Calculated properties

Calculations on LiCu3S2 in Ibam with r2SCAN+rVV10 yield a ρ_calc of 4.15 g/cc and a cohesive energy of 3.82 eV atom⁻¹.

Calculations on TiMnY₂O₆ in No. 14 with r2SCAN+U yield a ρ_calc of 5.33 g/cc and a decomposition energy (negative if stable) of 6 meV per atom.

Calculations on Bi₂Pb₂Pt₃La₂ in No. 156 with r2SCAN+rVV10 yield a ρ_calc of 11.69 g/cc, a cohesive energy of 5.03 eV atom⁻¹ and a total density of states (TDOS) at E_F of 0.31 per eV per atom.

With r2SCAN+U, we obtain for CrMnCuO₆ in No. 2 a ρ_calc of 4.20 g/cc.

With DFT-r2SCAN, we obtain for alpha-IrV in No. 65 a ρ_calc of 14.86 g/cc, a cohesive energy of 6.50 eV atom⁻¹ and a total density of states (TDOS) at E_F of 0.403 per eV per atom.

With DFT-r2SCAN, we obtain for IrY₂LuLa₆ in No. 63 a ρ_calc of 6.68 g/cc, a cohesive energy of 4.52 eV atom⁻¹ and a total density of states (TDOS) at E_F of 1.31 per eV per atom.

Calculations on Gd₂NaO₂F₃ in No. 160 with DFT-PBE yield a ρ_calc of 6.07 g/cc, a decomposition energy (negative if stable) of 54 meV per atom and a cohesive energy of 5.74 eV atom⁻¹.

Calculations on AuMn₂Ge in No. 123 with DFT-r2SCAN yield a ρ_calc of 9.87 g/cc, a cohesive energy of 3.59 eV atom⁻¹ and a total density of states (TDOS) at E_F of 0.366 per eV per atom.

Calculations on IrSeI in No. 156 with r2SCAN+rVV10 yield a ρ_calc of 9.05 g/cc, a decomposition energy (negative if stable) of 115 meV per atom and a cohesive energy of 4.10 eV atom⁻¹.

With DFT-r2SCAN, we obtain for IrZrB in No. 62 a ρ_calc of 11.86 g/cc, a decomposition energy (negative if stable) of 159 meV per atom, a cohesive energy of 7.16 eV atom⁻¹ and a total density of states (TDOS) at E_F of 0.38 per eV per atom.

With DFT-r2SCAN, we obtain for Rh₅Fe₃ in No. 123 a ρ_calc of 10.62 g/cc, a decomposition energy (negative if stable) of 75 meV per atom, a cohesive energy of 5.25 eV atom⁻¹ and a total density of states (TDOS) at E_F of 0.72 per eV per atom.

With r2SCAN+D4, we obtain for Si₃H₃N₂Cl₇ in No. 1 a ρ_calc of 1.83 g/cc and a decomposition energy (negative if stable) of 65 meV per atom.

With DFT-r2SCAN, we obtain for AlCu₃U₂ in No. 194 (nonmagnetic calculation) a ρ_calc of 11.85 g/cc, a cohesive energy of 4.35 eV atom⁻¹ and a total density of states (TDOS) at E_F of 1.291 per eV per atom. As measured, AlCu3U2 (MgZn2 type, P63/mmc) has a density of 12.48 g/cm³ (X-ray).

Calculations on Pd₂MnO₆ in No. 162 with r2SCAN+U yield a ρ_calc of 5.75 g/cc.

Calculations on Mn₂Rb₉Se₄Cl₅ in No. 139 with r2SCAN+rVV10 yield a ρ_calc of 3.28 g/cc, a decomposition energy (negative if stable) of 41 meV per atom and a cohesive energy of 3.33 eV atom⁻¹.

Calculations on MnSr₂O₃F in No. 107 with DFT-r2SCAN yield a ρ_calc of 5.21 g/cc and a cohesive energy of 5.32 eV atom⁻¹.